First-principles data

DFT-r2SCAN predicts that an Ru atom inserted into amorphous TeO$_{2}$ (charge -1 e, most stable site in each amorphous cell, cell-averaged) (remark: this method missed its lab check; a learned potential made the glass) has a shortest Ru–X distance (X = any atom) of 2.00 Å.